At the r2SCAN+D3(BJ) level, a 2D form of rhombohedral ordered GaSe0.5S0.5 [R3m] (2-layer slab) shows an avg. NN distance rNN of 2.393 Å, a height difference Δz between the highest and lowest atoms of 12.60 Å and an average interlayer spacing of 7.931 Å.

According to DFT (PBEsol), monoclinic Sr2Ag2Ge [C2/c] has a density of states within about 0.2 eV of the Fermi energy of 0.261 states/eV per atom.

According to DFT (PBEsol), a tetragonal Ta2NbMo5(100) slab [I4/mmm] (9.0 Å thick layer) has a vacuum work function of 4.60 eV.

At the r2SCAN+rVV10 level, a neutral Sc-on-Ge antisite in ScFeGe [P4/nmm] (24-atom cell) shows a density of states within about 0.4 eV of the Fermi energy of 0.606 states/eV per atom, a spin polarisation in the vicinity of the Fermi level of -27.06 %, a total spin magnetic moment of the cell of 17.46 μB and a highest spin moment of any atom of 2.793 μB.

According to HSE06 hybrid DFT, Al substituting for Si (site 5 of 6) in SnGe3Si3 [Cm] (1 in 18) has a calculated widest gap in the density of states around EF of 0.379 eV and a calculated E_LUMO − E_HOMO of 0.000 eV.

According to r2SCAN+rVV10, neutral V_{Cd} (site 1 of 2) in orthorhombic CdSnO2 [Pmm2] (24-atom cell, μi = μi(pure element)) (remark: doubtful: it includes the strain energy of another functional's geometry) has a formation energy E_f of 2.66 eV.

According to r2SCAN meta-GGA, Mo2WPt12 [I4/m] has a volume of 15.2 Å3/atom.

According to MEAM (force field), an orthorhombic Co2Al(100) slab [Cmmm] (8.0 Å thick layer) has a surface energy per unit area of 2.10 J/m².

According to r2SCAN meta-GGA, Nb_{Hf} (site 1 of 5) in tetragonal ordered Hf3In0.75Ga0.25 [P4/mmm] (1 in every 24 substituted) has a density of states within about 0.4 eV of the Fermi energy of 0.789 states/eV per atom.

At the HSE06 hybrid DFT level, RbLiCuAs [P21/m] shows a calculated VBM–CBM gap of 1.35 eV.

At the HSE06 hybrid DFT level, a cubic ZrB12(001) slab [Fm-3m] (7.4 Å thick layer) (remark: doubtful: it includes the strain energy of another functional's geometry) shows a surface energy per unit area of 4.26 J/m².

According to BEEF-vdW, neutral V_{Bi} (site 1 of 3) in tetragonal La2RhAgBi4 [P-4m2] (32-atom cell, μi = μi(pure element)) (remark: doubtful: it includes the strain energy of another functional's geometry) has a formation energy E_f of 0.94 eV.